Calculations on BaSrCu4O6 [C2/m] with MACE-MPA-0 (machine-learned potential) yield a VRH shear modulus G of 42.30 GPa, an E_VRH of 108.2 GPa, a highest phonon frequency at q = 0 for the cell used in the calculation of 558.5 1/cm, a ΔE_mix vs. Cmmm SrCu₂O₃ and Cmmm BaCu₂O₃ of 10.90 meV atom⁻¹, a Voigt-Reuss-Hill Poisson ratio ν_VRH of 0.279 and a polycrystalline longitudinal sound velocity of 5.051 km/s.
Calculations on InAuAs2 [P2/m] with PET-OMat-S (machine-learned potential) yield a VRH shear modulus G of 18.66 GPa, an E_VRH of 48.71 GPa, a Voigt-Reuss-Hill Poisson ratio ν_VRH of 0.305, a polycrystalline longitudinal sound velocity of 2.846 km/s, a polycrystalline shear wave velocity of 1.506 km/s and a Debye temperature derived from elastic moduli of 175.5 K.
With SevenNet-0 (machine-learned potential), we obtain for Ti₃S [#167] (remark: doubtful: it relaxed to a cell whose proportions differ from the given one's by over 8%) a VRH shear modulus G of 30.43 GPa, an E_VRH of 83.36 GPa, a second-order elastic constant C11 of 143.2 GPa, a second-order elastic constant C12 of 83.10 GPa, a second-order elastic constant C13 of 85.15 GPa and a second-order elastic constant C33 of 168.2 GPa.
Calculations on Co₂TiSi₂ [#139] with PET-OMat-S (machine-learned potential) yield a VRH shear modulus G of 74.61 GPa, an E_VRH of 195.9 GPa, a second-order elastic constant C11 of 248.8 GPa, a second-order elastic constant C12 of 135.7 GPa, a second-order elastic constant C13 of 124.9 GPa and a second-order elastic constant C33 of 302.0 GPa.
Calculations on Al4SeS5 [P1] with PET-OMAD-S+D3(BJ) (machine-learned potential) yield a VRH shear modulus G of 25.93 GPa, an E_VRH of 63.96 GPa, a highest phonon frequency at q = 0 for the cell used in the calculation of 504.5 1/cm, a ΔE_mix vs. Cc Al₂Se₃ and Cc Al₂S₃ of 4.064 meV atom⁻¹, a Voigt-Reuss-Hill Poisson ratio ν_VRH of 0.233 and a polycrystalline longitudinal sound velocity of 5.183 km/s.
Calculations on Hg₄CdS₅ [#160] with Stillinger-Weber (force field) yield a VRH shear modulus G of 27.19 GPa, an E_VRH of 71.86 GPa, a second-order elastic constant C11 of 106.6 GPa, a second-order elastic constant C12 of 48.58 GPa, a second-order elastic constant C13 of 45.54 GPa and a second-order elastic constant C33 of 110.8 GPa.
With MACE-MPA-0 (machine-learned potential), we obtain for Mn₂CoAl₃ [#123] a VRH shear modulus G of 83.78 GPa, an E_VRH of 209.1 GPa, a second-order elastic constant C11 of 255.9 GPa, a second-order elastic constant C12 of 71.77 GPa, a second-order elastic constant C13 of 112.2 GPa and a second-order elastic constant C33 of 158.2 GPa.
With PET-OMAD-S+D3(BJ) (machine-learned potential), we obtain for Na₂HgBr₄ [#65] a VRH shear modulus G of 9.39 GPa, an E_VRH of 23.68 GPa, a Voigt-Reuss-Hill Poisson ratio ν_VRH of 0.261, a polycrystalline longitudinal sound velocity of 2.413 km/s, a polycrystalline shear wave velocity of 1.373 km/s and a Debye temperature derived from elastic moduli of 151.6 K.
Calculations on YAlN2 [P3m1] with PET-OMat-S (machine-learned potential) yield a VRH shear modulus G of 41.00 GPa, an E_VRH of 111.2 GPa, a second-order elastic constant C11 of 181.8 GPa, a second-order elastic constant C12 of 94.21 GPa, a second-order elastic constant C13 of 103.6 GPa and a second-order elastic constant C33 of 197.6 GPa.
With Stillinger-Weber (force field), we obtain for CdHgZn₂Te₄ [#82] a VRH shear modulus G of 18.59 GPa, an E_VRH of 49.34 GPa, a second-order elastic constant C11 of 66.53 GPa, a second-order elastic constant C12 of 35.89 GPa, a second-order elastic constant C13 of 38.71 GPa and a second-order elastic constant C33 of 68.49 GPa.
With MACE-MPA-0 (machine-learned potential), we obtain for Ba₄Zn₃CdSn₄ [#44] a VRH shear modulus G of 20.07 GPa, an E_VRH of 49.76 GPa, a highest phonon frequency at q = 0 for the cell used in the calculation of 166.2 1/cm, a Voigt-Reuss-Hill Poisson ratio ν_VRH of 0.240, a polycrystalline longitudinal sound velocity of 3.237 km/s and a polycrystalline shear wave velocity of 1.894 km/s.
Calculations on HfSn₂GeO₈ [#47] with PET-MAD-S 1.6 (machine-learned potential) yield a VRH shear modulus G of 103.1 GPa, an E_VRH of 266.8 GPa, a Voigt-Reuss-Hill Poisson ratio ν_VRH of 0.294, a polycrystalline longitudinal sound velocity of 6.921 km/s, a polycrystalline shear wave velocity of 3.741 km/s and a Debye temperature derived from elastic moduli of 549.5 K.